[r²SCAN] CaNi2Si in P63/mmc, (0001) surface plane, outermost layer Ni, subsurface Si: work function = 5.0 eV
[r2SCAN+rVV10] SnO in Cmce, (001) surface, ending in Sn over O, from the bulk band edges: ionization potential = 5.2 eV [lab value: SnO (P4/nmm): ionisation energy 4.65 eV (film, p-type, measured in air, photoelectron spectroscopy in air)]